tetragonal HfTaNbC3 (I4mm), neutral Ta-on-Hf antisite defect, 30-atom cell, μ_i = μ_i(pure element)
functional: MACE-MPA-0 (machine-learned potential)
formation enthalpy: 0.76 eV

trigonal ScGeBi3Te7 (P3m1), neutral Te vacancy (site 4 of 7), 36-atom cell, μ_i = μ_i(pure element)
functional: rev-vdW-DF2
remark: doubtful
formation enthalpy: 1.33 eV

monoclinic Si7Ge6Sn (Cm), neutral Si vacancy (site 7 of 7), 42-atom cell, μ_i = μ_i(pure element)
functional: DFT (PBE)
formation enthalpy: 2.40 eV

monoclinic ordered PbS0.8Se0.2 (C2/m), neutral S vacancy (site 2 of 2), 30-atom cell, μ_i = μ_i(pure element)
functional: DFT (PBEsol)
formation enthalpy: 2.10 eV

orthorhombic HfWTi2O8 (Cmm2), neutral Ti vacancy (site 1 of 2), 24-atom cell, μ_i = μ_i(pure element)
functional: DFT (r2SCAN)
formation enthalpy: 4.80 eV

monoclinic ordered Cd0.5Zn0.5WO4 (P2), neutral O vacancy (site 1 of 4), 24-atom cell, μ_i = μ_i(pure element)
functional: DFT (PBE)
remark: doubtful: it includes the strain energy of another functional's geometry
formation enthalpy: 3.83 eV

Al4SbPAs2 (Pm), neutral As-on-P antisite, 32-atom cell, from the pure elements
functional: revPBE
remark: doubtful: it includes the strain energy of another functional's geometry
formation enthalpy: 0.25 eV

thortveitite-type In2Si2O7, neutral Si vacancy, 33-atom cell, μ_i = μ_i(pure element)
functional: SevenNet-l3i5 (machine-learned potential)
formation enthalpy: 14.72 eV

rhombohedral ordered FeSi0.75Ge0.25 (R3), neutral Si-on-Fe antisite defect (next to 6 Fe, 1 Ge and 6 Si), 32-atom cell, μ_i = μ_i(pure element)
functional: MACE-MPA-0+D3(BJ) (machine-learned potential)
formation enthalpy: 1.14 eV

rhombohedral Ba2SrWO6 (R-3), neutral Ba vacancy, 30-atom cell, μ_i = μ_i(pure element)
functional: BLYP
remark: doubtful: it includes the strain energy of another functional's geometry
formation enthalpy: 8.58 eV

rhombohedral Hf2CN (R-3m), neutral Hf vacancy, 28-atom cell, μ_i = μ_i(pure element)
functional: PET-MAD-S 1.6 (machine-learned potential)
formation enthalpy: 4.66 eV

trigonal ordered CuIn0.5Al0.5Se2 (P-3m1), neutral In vacancy, 32-atom cell, μ_i = μ_i(pure element)
functional: DFT (PBE)
remark: doubtful
formation enthalpy: 2.82 eV

monoclinic Ga2AlN2P (Cm), neutral P-on-Al antisite defect (3-fold site), 24-atom cell, μ_i = μ_i(pure element)
functional: DFT (LDA)
remark: doubtful: it includes the strain energy of another functional's geometry
formation enthalpy: 2.99 eV

monoclinic ordered Sc0.75Al0.25N (C2/m), neutral Sc vacancy (site 1 of 2), 32-atom cell, μ_i = μ_i(pure element)
functional: MACE-MPA-0 (machine-learned potential)
formation enthalpy: 7.34 eV

antifluorite Mg2Ge (Fm-3m), neutral Mg vacancy, 24-atom cell, Ge-rich
functional: revTPSS
remark: doubtful: it includes the strain energy of another functional's geometry
formation enthalpy: 1.28 eV

tetragonal LuSH (P4/nmm), neutral H vacancy, 24-atom cell, μ_i = μ_i(pure element)
functional: DFT (r2SCAN)
formation enthalpy: 1.27 eV